According to HSE06 at r2SCAN's lattice, a vacancy–H defect pair (V(La)–H(i)) in hexagonal La2O3 (P-3m1) (net charge -2, C1 with pseudo-Cs symmetry) has a H–O bond length at the defect of 0.963 angstrom. According to HSE06 at r2SCAN's lattice, a H interstitial defect in tetragonal SrTiO3 (I4/mcm) (charge +1, C1 symmetry, nearly C2v) (remark: the perfect host has unstable modes in r2SCAN) has a H–O bond length at the defect of 0.964 angstrom and a H···A distance (A = nearest acceptor faced by the defect H, here O) of 2.06 angstrom.